DFT (r2SCAN) run on TiNbMoPd (P4mm) finished: unscreened plasma energy of free electrons = 4.41 eV, least unscreened plasma energy over polarisations = 4.32 eV, lowest plasmon = 12.06 eV, sunlight absorbed by an opaque piece = 38 %, daylight through a 10 nm film = 11 %, width of hyperbolic range = 0.00 eV
DFT (r2SCAN) run on Ag2Zn5Ga5 (C2/m) finished: unscreened plasma energy of free electrons = 6.52 eV, least unscreened plasma energy over polarisations = 5.26 eV, lowest plasmon = 12.36 eV, plasmonic quality −ε1/ε2 at 633 nm = 1.2, sunlight absorbed by an opaque piece = 17 %, daylight through a 10 nm film = 10 %
r²SCAN+rVV10 run on Sn4SbP2 (R-3m) finished: unscreened plasma energy of free electrons = 4.80 eV, least unscreened plasma energy over polarisations = 3.53 eV, lowest plasmon = 15.45 eV, plasmonic quality −ε1/ε2 at 633 nm = 0.62, sunlight absorbed by an opaque piece = 25 %, daylight through a 10 nm film = 10 %
DFT (r2SCAN) run on Mo2AsS2 (P21/m) finished: unscreened plasma energy of free electrons = 2.67 eV, least unscreened plasma energy over polarisations = 1.24 eV, lowest plasmon = 22.54 eV, sunlight absorbed by an opaque piece = 57 %, daylight through a 10 nm film = 30 %, width of hyperbolic range = 0.00 eV
DFT (r2SCAN) run on Nb5GaB2 (I4/mcm) finished: unscreened plasma energy of free electrons = 2.69 eV, least unscreened plasma energy over polarisations = 2.32 eV, lowest plasmon = 20.77 eV, sunlight absorbed by an opaque piece = 44 %, daylight through a 10 nm film = 21 %, width of hyperbolic range = 0.00 eV
DFT (r2SCAN) run on DyRu2Ge2 (I4/mmm) finished: unscreened plasma energy of free electrons = 4.39 eV, least unscreened plasma energy over polarisations = 3.81 eV, lowest plasmon = 15.47 eV, sunlight absorbed by an opaque piece = 50 %, daylight through a 10 nm film = 30 %, width of hyperbolic range = 0.00 eV
DFT (r2SCAN) run on Zr2Cu2SnSiAs2 (P-4m2) finished: unscreened plasma energy of free electrons = 2.80 eV, least unscreened plasma energy over polarisations = 1.84 eV, lowest plasmon = 17.47 eV, sunlight absorbed by an opaque piece = 48 %, daylight through a 10 nm film = 22 %, width of hyperbolic range = 0.00 eV
DFT (r2SCAN) run on ZrTa2NbB4 (Pmm2) finished: unscreened plasma energy of free electrons = 3.89 eV, least unscreened plasma energy over polarisations = 2.94 eV, lowest plasmon = 21.80 eV, sunlight absorbed by an opaque piece = 46 %, daylight through a 10 nm film = 26 %, width of hyperbolic range = 0.00 eV
DFT (r2SCAN) run on Pd4Te3Se2 (C2/m) finished: unscreened plasma energy of free electrons = 3.84 eV, least unscreened plasma energy over polarisations = 2.64 eV, lowest plasmon = 18.23 eV, plasmonic quality −ε1/ε2 at 633 nm = 0.92, sunlight absorbed by an opaque piece = 28 %, daylight through a 10 nm film = 27 %
DFT (r2SCAN) run on Fe3Sn2S2 (R-3m) finished: unscreened plasma energy of free electrons = 3.98 eV, least unscreened plasma energy over polarisations = 3.64 eV, lowest plasmon = 18.57 eV, sunlight absorbed by an opaque piece = 50 %, daylight through a 10 nm film = 29 %, width of hyperbolic range = 0.00 eV
DFT (r2SCAN) run on Y2Mg2Ge3 (C2/m) finished: unscreened plasma energy of free electrons = 2.85 eV, least unscreened plasma energy over polarisations = 2.24 eV, lowest plasmon = 14.44 eV, sunlight absorbed by an opaque piece = 53 %, daylight through a 10 nm film = 30 %, width of hyperbolic range = 0.00 eV
DFT (r2SCAN) run on PrNiB4 (I4/mmm) finished: unscreened plasma energy of free electrons = 2.71 eV, lowest plasmon = 17.74 eV, sunlight absorbed by an opaque piece = 50 %, daylight through a 10 nm film = 33 %, width of hyperbolic range = 0.00 eV, mean interband ε2 from 800 to 2500 nm = 29
DFT (r2SCAN) run on La2RhZn5 (Cmcm) finished: unscreened plasma energy of free electrons = 3.10 eV, least unscreened plasma energy over polarisations = 2.34 eV, lowest plasmon = 12.49 eV, plasmonic quality −ε1/ε2 at 633 nm = 0.54, sunlight absorbed by an opaque piece = 33 %, daylight through a 10 nm film = 27 %
DFT (r2SCAN) run on Cu3Ag (C2/m) finished: unscreened plasma energy of free electrons = 7.98 eV, least unscreened plasma energy over polarisations = 7.66 eV, plasmonic quality −ε1/ε2 at 633 nm = 1.7, sunlight absorbed by an opaque piece = 19 %, daylight through a 10 nm film = 43 %, width of hyperbolic range = 0.00 eV
r²SCAN+rVV10 run on TaTe4 (P4/mcc) finished: unscreened plasma energy of free electrons = 2.43 eV, least unscreened plasma energy over polarisations = 2.01 eV, lowest plasmon = 0.90 eV, width of clear window above plasmon = 0.00 eV, sunlight absorbed by an opaque piece = 56 %, daylight through a 10 nm film = 26 %
DFT (r2SCAN) run on Zr3PdPt2ZnAl2 (Amm2) finished: unscreened plasma energy of free electrons = 3.39 eV, least unscreened plasma energy over polarisations = 1.34 eV, lowest plasmon = 15.86 eV, sunlight absorbed by an opaque piece = 44 %, daylight through a 10 nm film = 17 %, width of hyperbolic range = 0.30 eV
DFT (r2SCAN) run on Pd4PtBi2 (C2/m) finished: unscreened plasma energy of free electrons = 4.29 eV, least unscreened plasma energy over polarisations = 3.65 eV, plasmonic quality −ε1/ε2 at 633 nm = 0.26, sunlight absorbed by an opaque piece = 37 %, daylight through a 10 nm film = 23 %, width of hyperbolic range = 0.00 eV
DFT (r2SCAN) run on MgNi4B (P6/mmm) finished: unscreened plasma energy of free electrons = 3.89 eV, least unscreened plasma energy over polarisations = 3.64 eV, lowest plasmon = 12.93 eV, plasmonic quality −ε1/ε2 at 633 nm = 0.42, sunlight absorbed by an opaque piece = 36 %, daylight through a 10 nm film = 27 %
DFT (r2SCAN) run on AgCu2SiSe4 (I-42m) finished: unscreened plasma energy of free electrons = 2.37 eV, least unscreened plasma energy over polarisations = 2.21 eV, lowest plasmon = 16.03 eV, sunlight absorbed by an opaque piece = 72 %, daylight through a 10 nm film = 88 %, width of hyperbolic range = 0.00 eV
DFT (r2SCAN) run on Sc4ZnAl3 (R-3m) finished: unscreened plasma energy of free electrons = 3.51 eV, least unscreened plasma energy over polarisations = 3.45 eV, lowest plasmon = 14.24 eV, plasmonic quality −ε1/ε2 at 633 nm = 0.02, sunlight absorbed by an opaque piece = 45 %, daylight through a 10 nm film = 19 %
DFT (r2SCAN) run on Nb9Ni4Ge (I4/mcm) finished: unscreened plasma energy of free electrons = 2.14 eV, least unscreened plasma energy over polarisations = 1.64 eV, plasmonic quality −ε1/ε2 at 633 nm = 0.19, sunlight absorbed by an opaque piece = 34 %, daylight through a 10 nm film = 15 %, mean interband ε2 from 800 to 2500 nm = 74
DFT (r2SCAN) run on Ta5Mo2 (P-1) finished: unscreened plasma energy of free electrons = 6.45 eV, least unscreened plasma energy over polarisations = 6.18 eV, lowest plasmon = 22.97 eV, plasmonic quality −ε1/ε2 at 633 nm = 0.11, sunlight absorbed by an opaque piece = 33 %, daylight through a 10 nm film = 22 %
DFT (r2SCAN) run on Yb3Ge8 (P-1) finished: unscreened plasma energy of free electrons = 1.79 eV, least unscreened plasma energy over polarisations = 1.58 eV, lowest plasmon = 15.55 eV, sunlight absorbed by an opaque piece = 49 %, daylight through a 10 nm film = 22 %, width of hyperbolic range = 0.00 eV
DFT (r2SCAN) run on TaPd5Ag2 (I4/mmm) finished: unscreened plasma energy of free electrons = 3.70 eV, least unscreened plasma energy over polarisations = 3.51 eV, lowest plasmon = 8.94 eV, sunlight absorbed by an opaque piece = 40 %, daylight through a 10 nm film = 12 %, width of hyperbolic range = 0.00 eV